Formula	System	Functional	Remark	Effective correlation energy U [eV]
peroxide O-O bond arising from self-trapping of holes (net charge +2) in InGaZnO<sub>4</sub> glass cooled at 3 K ps⁻¹	on atoms within a few Å of an O site at the top of the valence band, originally bonded to Ga at 1.86 Å, Zn at 1.88 Å, In at 2.10 Å, Zn at 2.15 Å	HSE06 (relaxed in HSE06)	a learned potential made the glass; not checked against measurements, and a related check on crystals missed; one site in one model	-1.02